formula	case	method	remark	result
amorphous SiO2 with 4.1 OH per nm²	reaction [C2H3O2]* + WCl5 → Cl* + [C2H3O2]WCl4 at a full inhibitor layer of acetic acid (bound by AcOH + OH* → C2H3O2* + H2O; 3.4 per nm²), less one molecule per cell,, 1.45 nm² cell	HSE06-D3(BJ)//r2SCAN+rVV10	not checked against measurements; an unconfirmed saddle; one patch of a glass that a learned potential made; the slab has a lower form	saddle-point energy relative to the isolated reactants 0.57 eV; activation barrier relative to the adsorbed state 1.84 eV
bare W(110)	reaction [C4H9N]H* + HfCp(NMe2)3 → [C4H9N]Hf(C5H5)(NMe2)2* + HNMe2 (HfCp(NMe2)3 = (cyclopentadienyl)tris(dimethylamido)hafnium) at a full inhibitor layer of butylamine (bound by BuNH2 → C4H10N* + ½ H2; 6.1 per nm²), 1.48 nm² cell	r2SCAN+rVV10	not checked against measurements; from a constrained structure, not a true saddle	saddle-point energy relative to the isolated reactants 11.68 eV; activation barrier relative to the adsorbed state 12.29 eV
non-crystalline Al₂SiO₅	reaction Si-O + HF → Si-F + H-O of one molecule with one Si-O bond, at one 1.57 Å bond of the attacked SiO4 unit, selected for low transition-state energy, the leaving O bridging 1 Si and 1 Al at an angle of 121°	PBE0-D3(BJ) on r2SCAN+rVV10 geometries	barely checked against measurements; a learned potential made the glass; other bonds change too; probably about 0.2 eV too low, to judge by coupled cluster on molecules; the search is unsure in glasses with a metal; the attacked bond doesn't fully break	reaction barrier measured from the free molecule and the empty glass -0.08 eV; transition-state energy above the molecule's lowest state beside the bond 0.12 eV
a-Si₃N₄ slab terminated by NH₂ (4.3 nm⁻²) and NH (4.3 nm⁻²)	reaction [C2H3O2]* + HfCpCl3 → Cl* + [C2H3O2]Hf(C5H5)Cl2 (HfCpCl3 = trichloro(cyclopentadienyl)hafnium) at a full inhibitor layer of acetic acid (bound by AcOH + NH2* → C2H3O2* + NH3; 4.3 per nm²), less one molecule per cell,, A = 1.16 nm² per cell	r2SCAN+rVV10	not checked against measurements; its edge-sharing tetrahedra may be unusually reactive; one patch of a glass that a learned potential made; the slab has a lower form	saddle-point energy relative to the isolated reactants 0.64 eV; activation barrier relative to the adsorbed state 2.10 eV; reaction energy from the separated reactants to the adsorbed products -0.76 eV; reaction energy between isolated reactants and isolated products 0.11 eV
porous organosilicate glass (SiCOH) with two methyl groups to three Si (modelled as Si27C18O45H54)	reaction Si-O + H2 → Si-H + H-O of one molecule with one Si-O bond, at one 1.62 Å bond picked as typical, with the attacked Si bonded to 3 O and 1 C, and the leaving O to 2 Si at an angle of 139° to the bond	r2SCAN on r2SCAN+rVV10 geometries	barely checked against measurements; the glass is a bond-switching model; probably about 0.2 eV too low, to judge by coupled cluster on molecules	reaction barrier measured from the free molecule and the empty glass 2.85 eV; transition-state energy above the molecule's lowest state beside the bond 2.87 eV
clean NiSi(010) (Pnma setting, b the shortest axis)	reaction RuO4 → RuO3* + O*, A = 1.13 nm² per cell	r2SCAN+rVV10	this method missed its lab check on barriers; a higher saddle may lie on the way; a structure isn't fully relaxed; other bonds change too; the slab has a lower form	saddle-point energy relative to the isolated reactants -8.03 eV; largest local barrier along the path, from an on-path minimum 0.03 eV
amorphous Al₂O₃ with 7.2 OH/nm²	reaction [C6H5N]H* + HfCl4 → [C6H5N]HfCl3* + HCl at a full inhibitor layer of aniline (bound by aniline + OH* → C6H6N* + H2O; 4.5 per nm²), less one molecule per cell,, A = 1.11 nm² per cell	HSE06-D3(BJ)//r2SCAN+rVV10	not checked against measurements; one patch of a glass that a learned potential made; the slab has a lower form	saddle-point energy relative to the isolated reactants 0.07 eV; activation barrier relative to the adsorbed state 1.79 eV; reaction energy from the separated reactants to the adsorbed products -0.24 eV; reaction energy between isolated reactants and isolated products -0.64 eV
amorphous TiO₂ with 4.1 OH/nm²	reaction O-H* + HfCl4 → O-HfCl3* + HCl at a full inhibitor layer of pyridine (bound by pyridine + H* → C5H6N*; 1.4 per nm²), less one molecule per cell,, A = 1.46 nm² per cell	optB88-vdW//r2SCAN+rVV10	not checked against measurements; one patch of a glass that a learned potential made	saddle-point energy relative to the isolated reactants -0.92 eV; activation barrier relative to the adsorbed state 1.37 eV; change in transition-state energy due to the inhibitor (inhibited − uninhibited, most favorable site on each) 0.46 eV; reaction energy from the separated reactants to the adsorbed products -1.17 eV; reaction energy between isolated reactants and isolated products -0.78 eV
clean Ru(0001)	reaction Ru(C6H6)(chd) → C12H13Ru* + H* (by C-H scission; Ru(C6H6)(chd) = (benzene)(1,3-cyclohexadiene)ruthenium) at a full inhibitor layer of acetylacetone (enol) (bound by Hacac → C5H7O2* + ½ H2; 2.5 per nm²), A = 1.57 nm² per cell	optB88-vdW//r2SCAN+rVV10	not checked against measurements; an unconfirmed saddle; the inhibitors move aside, over an unknown barrier	saddle-point energy relative to the isolated reactants 0.15 eV; activation barrier relative to the adsorbed state 1.17 eV; change in transition-state energy due to the inhibitor (inhibited − uninhibited, most favorable site on each) 2.61 eV
clean Cu(111)	reaction MoO2Cl2 → MoO2Cl* + Cl* at a full inhibitor layer of butanethiol (bound by BuSH → C4H9S* + ½ H2; 6.1 per nm²), less one molecule per cell,, A = 1.48 nm² per cell	rev-vdW-DF2//r2SCAN+rVV10	not checked against measurements; from a constrained structure, not a true saddle; the inhibitors move aside, over an unknown barrier; the top may be a constrained point on the way into the layer	saddle-point energy relative to the isolated reactants -0.47 eV; change in transition-state energy due to the inhibitor (inhibited − uninhibited, most favorable site on each) 0.29 eV
bare Co(0001)	reaction MoCl5 → MoCl4* + Cl* at a full inhibitor layer of aniline (bound by aniline → C6H6N* + ½ H2; 2.0 per nm²), less one molecule per cell,, 1.47 nm² cell	rev-vdW-DF2//r2SCAN+rVV10	not checked against measurements; an unconfirmed saddle	saddle-point energy relative to the isolated reactants -4.22 eV
clean TiN (100) facet	reaction Mo(MeCp)(CO)2(NO) → O* + C8H7MoNO2* (Mo(MeCp)(CO)2(NO) = dicarbonyl(methylcyclopentadienyl)(nitrosyl)molybdenum) at a full inhibitor layer of bis(dimethylamino)dimethylsilane (bound by SiMe2(NMe2)2 → SiC4H12N* + C2H6N*; 1.1 per nm²), A = 1.78 nm² per cell	r2SCAN+rVV10	not checked against measurements; its electronic state is in doubt; the top may be a constrained point on the way into the layer	saddle-point energy relative to the isolated reactants -0.46 eV; change in transition-state energy due to the inhibitor (inhibited − uninhibited, most favorable site on each) 2.05 eV
amorphous Hf2Si2O5N2	reaction Hf-N + H2O → Hf-OH + H-N of one molecule with one Hf-N bond, at one 2.01 Å bond picked for a low transition state, with the attacked Hf bonded to 3 O and 2 N, and the leaving N to 4 Hf at angles of 96°, 103° and 151° to the bond	r2SCAN+rVV10	barely checked against measurements; a learned potential made the glass; other bonds change too; probably about 0.2 eV too low, to judge by coupled cluster on molecules; the search is unsure in glasses with a metal; the attacked bond doesn't fully break	reaction barrier measured from the free molecule and the empty glass -0.71 eV; transition-state energy above the molecule's lowest state beside the bond 0.16 eV
hydrogen-free a-SiOC containing 9 at.% carbon (Si₄₂C₁₀O₆₄ cell)	reaction Si-C + H2O → Si-OH + H-C of one molecule with one Si-C bond, at a representative 1.87 Å Si–C bond, with the attacked Si coordinated by 2 O and 2 C, and the leaving C by 4 Si at 101°, 105° and 127° to that bond	rev-vdW-DF2 on r2SCAN+rVV10 geometries	barely checked against measurements; the glass is a bond-switching model; probably about 0.2 eV too low, to judge by coupled cluster on molecules	reaction barrier measured from the free molecule and the empty glass 2.27 eV; transition-state energy above the molecule's lowest state beside the bond 2.10 eV
amorphous hydrogenated silicon carbonitride (a-SiCN:H) containing 21 at.% hydrogen (Si₄₆N₃₂C₂₆H₂₈ model)	reaction Si-N + HF → Si-F + H-N of one molecule with one Si-N bond, arithmetic mean across 2 typical bonds	rev-vdW-DF2 on r2SCAN+rVV10 geometries	barely checked against measurements; the glass is a bond-switching model; this glass's gap and easiest reactions may be those of defects; probably about 0.2 eV too low, to judge by coupled cluster on molecules; many such bonds gave no path; at some sites the attacked bond doesn't fully break; at some sites a higher saddle may lie on the way	reaction barrier measured from the free molecule and the empty glass 0.94 eV; transition-state energy above the molecule's lowest state beside the bond 1.43 eV
amorphous HfO₂ with 6.7 OH/nm²	reaction O-H* + HfCp2Cl2 → O-Hf(C5H5)Cl2* + CpH (HfCp2Cl2 = dichlorobis(cyclopentadienyl)hafnium) at a full inhibitor layer of (dimethylamino)trimethylsilane (bound by SiMe3(NMe2) + H* → SiC3H9* + C2H7N; 2.5 per nm²), A = 1.19 nm² per cell	r2SCAN+rVV10	not checked against measurements; from a constrained structure, not a true saddle; one patch of a glass that a learned potential made	saddle-point energy relative to the isolated reactants 2.03 eV; activation barrier relative to the adsorbed state 2.82 eV; change in transition-state energy due to the inhibitor (inhibited − uninhibited, most favorable site on each) 2.73 eV